Task: estimate the LDA result for orthorhombic Ag2AuIn3 (Amm2) (uniaxially strained by -1% along [100]).
Answer: D(E) averaged from about 0.2 eV below to about 0.2 eV above EF 0.296 states/eV per atom, ΔE vs. the undeformed cell 0.507 meV atom⁻¹ and stress along the uniaxial loading direction (positive for tension) -0.675 GPa

Task: estimate the PBEsol result for orthorhombic AgRe2 (Fmmm).
Answer: D(E) averaged from about 0.2 eV below to about 0.2 eV above EF 0.617 states/eV per atom, mean Fermi velocity ⟨vF⟩ 6.602 10⁵ m/s, orientationally averaged unscreened plasma frequency 7.241 eV and ρ0λ averaged over transport directions 6.963 10⁻¹⁶ Ω m²

Q: What does LDA give for cubic Fe2Ni (Fd-3m)?
A: The D(E) averaged from about 0.2 eV below to about 0.2 eV above EF is 0.929 states/eV per atom, the spin polarisation of the electronic states near the Fermi level is -24.83 % and the highest spin magnetic moment among all atomic sites is 2.047 μB.

Task: estimate the revTPSS result for tetragonal ordered Sr0.5Ca0.5NbO3 (P4/mmm) (remark: doubtful).
Answer: D(E) averaged from about 0.2 eV below to about 0.2 eV above EF 0.241 states/eV per atom

Task: estimate the r2SCAN+D4 result for AuBiNF (P3m1).
Answer: D(E) averaged from about 0.2 eV below to about 0.2 eV above EF 0.385 states/eV per atom and mean Fermi velocity ⟨vF⟩ 6.371 10⁵ m/s

Q: What does r2SCAN give for tetragonal Ag2O4PdSn (I-4m2)?
A: The D(E) averaged from about 0.2 eV below to about 0.2 eV above EF is 0.271 states/eV per atom.

Q: What does PBE+D3(BJ) give for hexagonal S2SbSe2Ta (P-6m2)?
A: The D(E) averaged from about 0.2 eV below to about 0.2 eV above EF is 0.599 states/eV per atom.

Q: What does PBEsol give for ScHf4N5 (I4/m) (-3% uniaxial strain along [110])?
A: The D(E) averaged from about 0.2 eV below to about 0.2 eV above EF is 0.267 states/eV per atom, the ΔE vs. the undeformed cell is 15.70 meV atom⁻¹ and the stress along the uniaxial loading direction (positive for tension) is -15.24 GPa.

Task: estimate the LDA result for Ta2WGe6 (C222) (-4.5% uniaxial strain along [100]).
Answer: D(E) averaged from about 0.2 eV below to about 0.2 eV above EF 0.332 states/eV per atom

Task: estimate the r2SCAN result for hexagonal Ag2Y (P6/mmm) (in the unit cell of YGa2).
Answer: D(E) averaged from about 0.2 eV below to about 0.2 eV above EF 0.727 states/eV per atom and mean Fermi velocity ⟨vF⟩ 5.125 10⁵ m/s

Task: estimate the LDA result for rhombohedral AgAl (R-3m).
Answer: D(E) averaged from about 0.2 eV below to about 0.2 eV above EF 0.291 states/eV per atom

Task: estimate the PBE result for hcp Pd.
Answer: D(E) averaged from about 0.2 eV below to about 0.2 eV above EF 2.403 states/eV per atom and mean Fermi velocity ⟨vF⟩ 2.365 10⁵ m/s

Task: estimate the PBE result for tetragonal CuNi2 (I4/mmm) ((001)-plane biaxial strain: +2%).
Answer: D(E) averaged from about 0.2 eV below to about 0.2 eV above EF 1.390 states/eV per atom, mean Fermi velocity ⟨vF⟩ 2.276 10⁵ m/s, spin polarisation of the electronic states near the Fermi level -71.05 % and highest spin magnetic moment among all atomic sites 0.502 μB

Task: estimate the PBE result for hexagonal Cr3SeTe2 (P-6m2) (in the unit cell of V3Te2Se).
Answer: D(E) averaged from about 0.2 eV below to about 0.2 eV above EF 0.611 states/eV per atom, spin polarisation of the electronic states near the Fermi level 28.85 % and highest spin magnetic moment among all atomic sites 4.133 μB

Task: estimate the PW91 result for fluorite-type Ga2Pt (Fm-3m) (in the unit cell of PtAl2).
Answer: D(E) averaged from about 0.2 eV below to about 0.2 eV above EF 0.399 states/eV per atom and mean Fermi velocity ⟨vF⟩ 10.23 10⁵ m/s

Q: What does r2SCAN give for an isolated sheet of ordered MoTaSe1.5Te2.5 (in the unit cell of Mo2V2Se3Te5)?
A: The D(E) averaged from about 0.2 eV below to about 0.2 eV above EF is 0.405 states/eV per atom.

Q: What does PBE give for orthorhombic ordered Sr0.5Ca0.5RuO3 (Amm2) (uniaxially strained by -3% along [010])?
A: The D(E) averaged from about 0.2 eV below to about 0.2 eV above EF is 0.730 states/eV per atom.

Q: What does r2SCAN+D3(BJ) give for hexagonal Mg2SbTe2 (P63/mmc) (remark: doubtful)?
A: The D(E) averaged from about 0.2 eV below to about 0.2 eV above EF is 0.887 states/eV per atom.

Task: estimate the PBE result for hexagonal SeTi (P63/mmc) (in the unit cell of TiTe).
Answer: D(E) averaged from about 0.2 eV below to about 0.2 eV above EF 0.970 states/eV per atom and mean Fermi velocity ⟨vF⟩ 1.931 10⁵ m/s

Q: What does r2SCAN give for cubic LiPt2 (Fd-3m)?
A: The D(E) averaged from about 0.2 eV below to about 0.2 eV above EF is 0.353 states/eV per atom.

Q: What does PBEsol give for orthorhombic GePbSi (Imma)?
A: The D(E) averaged from about 0.2 eV below to about 0.2 eV above EF is 0.332 states/eV per atom.

Q: What does r2SCAN+D3(BJ) give for ZnGeAs2 (R3m)?
A: The D(E) averaged from about 0.2 eV below to about 0.2 eV above EF is 0.139 states/eV per atom.

Q: What does PBEsol give for an isolated sheet of LaTe3?
A: The D(E) averaged from about 0.2 eV below to about 0.2 eV above EF is 0.490 states/eV per atom.

Q: What does PBE+D3(BJ) give for LiAg2Bi (Fm-3m) (remark: doubtful)?
A: The D(E) averaged from about 0.2 eV below to about 0.2 eV above EF is 0.171 states/eV per atom.